Compound	Symmetry	Functional	Remark	Result
NaAuZn$_{2}$Sn	I4mm	r2SCAN meta-GGA	-	density 7.571 g/cm³; average distance from each atom to its closest neighbor 2.734 Å; a 4.033 Å; cell length c 12.66 Å; mean Na-site bond distance (CN = 16) 3.448 Å
Cd$_{2}$HgZnTe$_{4}$	P3m1	r2SCAN meta-GGA	-	density 6.186 g/cm³; average distance from each atom to its closest neighbor 2.768 Å; a 4.552 Å; cell length c 14.98 Å; mean Te-site bond distance (CN = 4) 2.796 Å
PbSiC	P-3m1	DFT (PBEsol)	-	density 6.543 g/cm³; average distance from each atom to its closest neighbor 2.040 Å; a 3.757 Å; cell length c 10.27 Å; mean Pb-site bond distance (CN = 3) 2.495 Å
CsRbS	F-43m	r2SCAN meta-GGA	-	density 3.260 g/cm³; average distance from each atom to its closest neighbor 3.460 Å; a 7.991 Å; mean S-site bond distance (CN = 8) 3.460 Å
BeCuGaTe3	Cm	HSE06 hybrid DFT	-	density 5.640 g/cm³; average distance from each atom to its closest neighbor 2.489 Å; a 13.82 Å; b-axis length 4.173 Å; cell length c 5.933 Å; β (conventional cell) 115.3 °
Sr3PN	Cm	HSE06 hybrid DFT	-	density 3.706 g/cm³; average distance from each atom to its closest neighbor 2.675 Å; a 16.66 Å; b-axis length 4.330 Å; cell length c 11.48 Å; β (conventional cell) 90.98 °
InGa$_{2}$Al$_{2}$P$_{5}$	Cm	r2SCAN meta-GGA	-	density 3.598 g/cm³; average distance from each atom to its closest neighbor 2.380 Å; a 20.41 Å; b-axis length 3.922 Å; cell length c 5.550 Å; β (conventional cell) 105.8 °
Rb2SrCdAs2	P-4m2	r2SCAN meta-GGA	-	density 4.280 g/cm³; average distance from each atom to its closest neighbor 3.186 Å; a 4.960 Å; cell length c 8.214 Å; mean Sr-site bond distance (CN = 4) 2.986 Å
Sr$_{2}$HfS$_{4}$	I4/mmm	HSE06 hybrid DFT	-	density 4.451 g/cm³; average distance from each atom to its closest neighbor 2.591 Å; a 4.885 Å; cell length c 15.07 Å; mean Sr-site bond distance (CN = 9) 3.306 Å
LaFeAl4Ge2	R-3m	r2SCAN meta-GGA	-	density 4.769 g/cm³; average distance from each atom to its closest neighbor 2.555 Å; a 4.082 Å; cell length c 32.42 Å; mean Fe-site bond distance (CN = 8) 2.467 Å
W3Rh	Immm	r2SCAN meta-GGA	-	density 17.54 g/cm³; average distance from each atom to its closest neighbor 2.664 Å; a 3.272 Å; b-axis length 4.390 Å; cell length c 8.627 Å; mean Rh-site bond distance (CN = 14) 2.905 Å
B$_{4}$NP$_{2}$As	Pm	r2SCAN meta-GGA	-	density 3.796 g/cm³; average distance from each atom to its closest neighbor 1.796 Å; a 5.109 Å; b-axis length 3.096 Å; cell length c 5.370 Å; β (conventional cell) 90.10 °
MgHg$_{3}$S$_{2}$Te$_{2}$	R3m	r2SCAN meta-GGA	-	density 6.507 g/cm³; average distance from each atom to its closest neighbor 2.644 Å; a 4.401 Å; cell length c 43.14 Å; mean Mg-site bond distance (CN = 4) 2.753 Å
LiYTe$_{2}$	P4/mmm	HSE06 hybrid DFT	-	density 5.127 g/cm³; average distance from each atom to its closest neighbor 2.984 Å; a 4.365 Å; cell length c 5.968 Å; mean Te-site bond distance (CN = 6) 3.052 Å
SrRhSi	P4/nmm	DFT (PBEsol)	-	density 5.163 g/cm³; average distance from each atom to its closest neighbor 2.649 Å; a 4.059 Å; cell length c 8.536 Å; mean Sr-site bond distance (CN = 14) 3.615 Å
Cd$_{2}$InBiO$_{6}$	R3	HSE06 hybrid DFT	-	density 8.111 g/cm³; average distance from each atom to its closest neighbor 2.125 Å; a 5.617 Å; cell length c 14.49 Å; mean In-site bond distance (CN = 6) 2.180 Å
Ti$_{3}$Ni$_{2}$Ga	P4/mmm	r2SCAN meta-GGA	-	density 6.483 g/cm³; average distance from each atom to its closest neighbor 2.608 Å; a 2.883 Å; cell length c 10.19 Å; mean first-shell distance ⟨R⟩ for the Ti site 2.778 Å
HgMg$_{3}$S$_{3}$Se	R3m	r2SCAN meta-GGA	-	density 3.823 g/cm³; average distance from each atom to its closest neighbor 2.473 Å; a 4.107 Å; cell length c 40.03 Å; mean Mg-site bond distance (CN = 4) 2.490 Å
La2Mn2O3S2	I4/mmm	r2SCAN meta-GGA	not the ground state	density 5.404 g/cm³; average distance from each atom to its closest neighbor 2.346 Å; a 4.115 Å; cell length c 18.14 Å; mean Mn-site bond distance (CN = 2) 2.058 Å
InGaSb$_{2}$O$_{8}$	P-1	r2SCAN meta-GGA	-	density 6.678 g/cm³; average distance from each atom to its closest neighbor 1.985 Å; a 4.709 Å; b-axis length 5.622 Å; cell length c 5.649 Å; average distance between Ga and its 6 nearest neighbours 2.016 Å
WMoRu$_{4}$Cu$_{2}$	Amm2	r2SCAN meta-GGA	-	density 12.45 g/cm³; average distance from each atom to its closest neighbor 2.623 Å; a 4.332 Å; b-axis length 5.538 Å; cell length c 9.019 Å; mean Cu-site bond distance (CN = 12) 2.670 Å
KAgN$_{2}$S$_{6}$	R3m	r2SCAN meta-GGA	-	density 2.739 g/cm³; average distance from each atom to its closest neighbor 1.939 Å; a 6.244 Å; average distance between Ag and its 16 nearest neighbours 3.529 Å
Ti$_{4}$Rh	R-3m	r2SCAN meta-GGA	-	density 6.149 g/cm³; average distance from each atom to its closest neighbor 2.627 Å; a 4.464 Å; cell length c 13.82 Å; mean Ti-site bond distance (CN = 8) 2.766 Å
Fr$_{2}$In$_{2}$I$_{3}$Br	Pm	DFT (PBEsol)	-	density 5.050 g/cm³; average distance from each atom to its closest neighbor 3.466 Å; a 8.794 Å; b-axis length 5.077 Å; cell length c 8.866 Å; β (conventional cell) 109.3 °